{"formula": "YLuO3", "sg": "R-3c, #167", "xc": "r2SCAN", "remark": "without LO-TO splitting", "ω_max(Γ) [1/cm]": 662}